{"compound": "scandium molybdate (Sc2Mo3O12)", "space_group": "No. 60", "system": "native Sc interstitial, at the defect's most favorable μ limit", "method": "r²SCAN with HSE06 band edges", "remark": "further charges may be stable", "E_f(q = +3, EF = E_VBM) [eV]": -7.62, "E_f(q = +2, EF = E_VBM) [eV]": -4.25, "E_f(q = +1, EF = E_VBM) [eV]": 0.11, "E_f(q = 0, EF = E_VBM) [eV]": 4.70}
{"compound": "wurtzite cadmium sulfide", "space_group": "No. 186", "system": "native S interstitial, at the defect's most favorable μ limit", "method": "r²SCAN+rVV10 with HSE06 band edges", "E_f(q = +3, EF = E_VBM) [eV]": 1.14, "E_f(q = +2, EF = E_VBM) [eV]": 0.61, "E_f(q = +1, EF = E_VBM) [eV]": 0.81, "E_f(q = 0, EF = E_VBM) [eV]": 1.47, "E_f(q = -2, EF = E_VBM) [eV]": 6.03}
{"compound": "PtSi3P2", "space_group": "No. 1", "system": "Pt-site vacancy, Wyckoff position 1a at (0, 0, 0), chemical potentials most favourable to the defect", "method": "r²SCAN with HSE06 band edges", "E_f(q = +2, EF = E_VBM) [eV]": 3.45, "E_f(q = +1, EF = E_VBM) [eV]": 3.62, "E_f(q = 0, EF = E_VBM) [eV]": 3.27, "E_f(q = -1, EF = E_VBM) [eV]": 3.84, "E_f(q = -2, EF = E_VBM) [eV]": 4.86, "E_f(q = -3, EF = E_VBM) [eV]": 6.24}
{"compound": "tellurium (Te)", "space_group": "No. 148", "system": "Te vacancy, at the defect's most favorable μ limit", "method": "r²SCAN+rVV10 with HSE06 band edges", "E_f(q = 0, EF = E_VBM) [eV]": 0.82, "E_f(q = -2, EF = E_VBM) [eV]": 1.48}
{"compound": "PdGeO4", "space_group": "No. 12", "system": "Pd antisite on the Ge site, in equilibrium with the competing phases the host would decompose into", "method": "r²SCAN+rVV10 with HSE06 band edges", "remark": "Its formation energy is below zero at every Fermi level, so either the crystal takes up this defect in bulk, or a competing phase that would limit it isn't listed", "E_f(q = +1, EF = E_VBM) [eV]": -0.15, "E_f(q = 0, EF = E_VBM) [eV]": -0.40}
{"compound": "ZrHf7O16", "space_group": "No. 1", "system": "Al substitutional on Zr, at the defect's most favorable μ limit", "method": "r²SCAN with HSE06 band edges", "remark": "further charges may be stable", "E_f(q = +1, EF = E_VBM) [eV]": 1.49, "E_f(q = 0, EF = E_VBM) [eV]": 2.66, "E_f(q = -1, EF = E_VBM) [eV]": 3.67}
{"compound": "Al2CS", "space_group": "I-42d", "system": "C vacancy, in the growth that favours it most", "method": "r²SCAN with HSE06 band edges", "remark": "further charges may be stable", "E_f(q = +3, EF = E_VBM) [eV]": -0.59, "E_f(q = +2, EF = E_VBM) [eV]": -0.79, "E_f(q = +1, EF = E_VBM) [eV]": 0.84, "E_f(q = 0, EF = E_VBM) [eV]": 2.85, "E_f(q = -1, EF = E_VBM) [eV]": 5.91}
{"compound": "AlAgSeS", "space_group": "No. 9", "system": "Se-site vacancy, at the defect's most favorable μ limit", "method": "r²SCAN with HSE06 band edges", "E_f(q = +2, EF = E_VBM) [eV]": 0.46, "E_f(q = +1, EF = E_VBM) [eV]": 2.28, "E_f(q = 0, EF = E_VBM) [eV]": 2.14, "E_f(q = -1, EF = E_VBM) [eV]": 4.34, "E_f(q = -2, EF = E_VBM) [eV]": 7.10}